decomposition of chemisorbed or physisorbed IrF5 to surface-bound IrF4 and F on Al/Ir-terminated IrAl(110) by harmonic transition-state theory on rev-vdW-DF2 (remark: this method missed its lab check on barriers) => log₁₀ of the forward rate constant k_f (s⁻¹) at 200 °C 9.8, log₁₀ of the forward rate constant k_f (s⁻¹) at 300 °C 10.4, log₁₀ of the forward rate constant k_f (s⁻¹) at 400 °C 10.8, log10 of the reverse rate constant in s⁻¹ at 300 °C, per site at unit coverages -0.3
monoclinic GaAl7N8 in No. 8, iron at the aluminum position, chemically ordered alloy, 2a site, 4 N neighbors, mean bond length 1.90 Å, elemental reservoirs by rev-vdW-DF2 with HSE06 band edges (remark: not checked against measurements) => E_form (E_F at midgap) 3.99 eV, favored charge state for the Fermi level at the gap center 0.00 e
In in place of one Rh atom 0.5 Å below the Si-terminated MnP-type RhSi(011) surface, axes b < a < c, In relaxes off the site by r2SCAN+rVV10 on rescaled rev-vdW-DF2 geometries (remark: the same calculation in rev-vdW-DF2 missed its lab check on pure metals) => reaction energy of In-for-Rh substitution by InH3 gas, with 3/2 H2(g) and solid Rh as by-products -0.59 eV
amorphous InGaZnO4 with 6.9 OH/nm², (dimethylamino)trimethylsilane adsorbed, 1.16 nm² of surface per supercell by r2SCAN+rVV10 (remark: one patch of a glass that a learned potential made; the slab has a lower form) => shortest nitrogen–hydrogen distance, from the molecule to the surface 1.63 Å, Bader net charge of the adsorbate 0.09 e
two-atom system of uncharged Ru and Te in free space, lowest state identified, spin-unrestricted SCF by scalar-relativistic r2SCAN => twice the total spin projection (2S_z) at 1.4 Å 0.00, twice the total spin projection (2S_z) at 1.5 Å 0.00, twice the total spin projection (2S_z) at 1.6 Å 0.00, twice the total spin projection (2S_z) at 1.8 Å 2, twice the total spin projection (2S_z) at 2 Å 4, twice the total spin projection (2S_z) at 2.2 Å 4
H-terminated Si(001)-(2×1) under +3.0% in-plane strain, reaction H* + H* → H2(g) (recombinative desorption) at neighbouring atoms of two dimers in one row (Si-H and Si-H), slab model with a 2.51 nm² lateral cell by HSE06-D3(BJ)//r2SCAN+rVV10 (remark: not checked against measurements) => overall reaction energy, products separated 2.28 eV, E_rxn, adsorbed final state, no desorption 2.21 eV, desorption energy of the gas-phase product 0.07 eV
gaseous Os(OH)3, name: trihydroxoosmium by B2GP-PLYP-D3(BJ)//ωB97X-D3(BJ) (remark: not checked against measurements) => IP_vert 8.06 eV, adiabatic ionization potential 7.83 eV, vertical electron affinity 1.09 eV
gas-phase electron-impact dissociative ionization e + SnCl3(OSiH3) → SnCl2(OSiH3)⁺ + Cl + 2e by ωB97M-V//ωB97X-D3(BJ) (remark: not checked against measurements) => thermodynamic threshold energy at 0 K 12.03 eV